Simulation summary

Calculations on a gain peak (mostly the O-H stretch of hydrogen-bonded OH bonded to Si) in the infrared difference spectrum (after less before, reacting groups only, field normal to the surface, 20 cm-1 line width) of the step O-H* + HfCl4 → O-HfCl3* + HCl on a-SiO₂ (4.1 OH/nm²) (A_cell = 1.5 nm²) with r2SCAN+rVV10 (remark: not checked against measurements; one small patch, and a learned potential made the glass; the product may have lower forms) yield an IR intensity gain per cell, expressed as a single line of equal peak height of 13 km/mol.
With r2SCAN+rVV10, we obtain for a gain peak (mostly the Ge-H stretch of GeH bonded to three Si) in the infrared difference spectrum (after less before, reacting groups only, field normal to the surface, 20 cm-1 line width) of the step GeH4(g) → GeH3* + H* (at neighbouring atoms of two dimers in one row (bare Ge and bare Ge)) on clean Si(001)-2×1 (2.4 nm² cell) (remark: not checked against measurements; this method's intensities are noisy on Si and Ge, and weak ones by twofold or more; the product may have lower forms) an IR intensity gain per cell, expressed as a single line of equal peak height of 16 km/mol.
Calculations on a gain peak (mostly the symmetric C-H stretch of CH3 bonded to C) in the infrared difference spectrum (after less before, reacting groups only, field normal to the surface, 20 cm-1 line width) of the step N-H* + Si(nPr)Cl3 → N-Si(nPr)Cl2* + HCl on β-Si₃N₄(0001) with NH₂ and NH coverages of 6.0 and 6.0 nm⁻² (A_cell = 1.5 nm²) with r2SCAN+rVV10 (remark: not checked against measurements; the product may have lower forms) yield an IR intensity gain per cell, expressed as a single line of equal peak height of 8.3 km/mol.
Calculations on a gain peak (mostly the rock of CH3 bonded to C) in the infrared difference spectrum (after less before, reacting groups only, field normal to the surface, 20 cm-1 line width) of the step O-H* + Hf(MeCp)2Me(OMe) → O-Hf(MeCp)2(OMe)* + CH4 on hydroxylated α-Al2O3(0001), with 15.3 bridging OH per nm² (1.4 nm² cell) with r2SCAN+rVV10 (remark: not checked against measurements; the product may have lower forms) yield an IR intensity gain per cell, expressed as a single line of equal peak height of 15 km/mol.
Calculations on a gain peak (mostly the N-H stretch of hydrogen-bonded NH bonded to three Al) in the infrared difference spectrum (after less before, reacting groups only, field normal to the surface, 20 cm-1 line width) of the step N-H* + Hf(NEtMe)4 → N-Hf(NEtMe)3* + HNEtMe on NH₂/H-terminated AlN(101̄0) (one NH₂ on each surface Al, one H on each surface N) (A_cell = 0.9 nm²) with r2SCAN+rVV10 (remark: not checked against measurements; noisy force constants; the product may have lower forms) yield an IR intensity gain per cell, expressed as a single line of equal peak height of 21 km/mol.
Calculations on a gain peak (mostly the Ge-H stretch of GeH bonded to three Ge) in the infrared difference spectrum (after less before, reacting groups only, field normal to the surface, 20 cm-1 line width) of the step Ge-H* + Hf(NEtMe)4 → Ge-Hf(NEtMe)3* + HNEtMe on Ge(100)-(2×1) with the dangling bond of each dimer atom saturated by H (A_cell = 1.3 nm²) with r2SCAN+rVV10 (remark: not checked against measurements; this method's intensities are noisy on Si and Ge, and weak ones by twofold or more; the product may have lower forms) yield an IR intensity gain per cell, expressed as a single line of equal peak height of 42 km/mol.
With r2SCAN+rVV10, we obtain for a gain peak (mostly the O-H stretch of hydrogen-bonded OH bonded to two Hf; the higher in wavenumber of 2 such) in the infrared difference spectrum (after less before, reacting groups only, field normal to the surface, 20 cm-1 line width) of the step O-H* + SiMe3(NMe2) → O-SiMe3* + HNMe2 on hydroxylated monoclinic HfO2(001), with 7.6 bridging OH per nm² (1.1 nm² cell) (remark: not checked against measurements; the product may have lower forms) an IR intensity gain per cell, expressed as a single line of equal peak height of 1.7 km/mol.
With r2SCAN+rVV10, we obtain for a gain peak (mostly the C-H stretch of CH3 bonded to N; the 2nd highest in wavenumber of 4 such) in the infrared difference spectrum (after less before, reacting groups only, field normal to the surface, 20 cm-1 line width) of the step Hf(NMe2)4 → Hf(NMe2)3* + NMe2* on Ru(0001) (clean) (A_cell = 1.0 nm²) (remark: not checked against measurements; the product may have lower forms) an IR intensity gain per cell, expressed as a single line of equal peak height of 44 km/mol.
With r2SCAN+rVV10, we obtain for a gain peak (mostly the antisymmetric C-H stretch of CH3 bonded to Si) in the infrared difference spectrum (after less before, reacting groups only, field normal to the surface, 20 cm-1 line width) of the step Si-H* + SiMe3(NMe2) → Si-SiMe3* + HNMe2 on 4H-SiC(0001), with one H on each top Si atom (1.0 nm² cell) (remark: not checked against measurements; the product may have lower forms) an IR intensity gain per cell, expressed as a single line of equal peak height of 13 km/mol.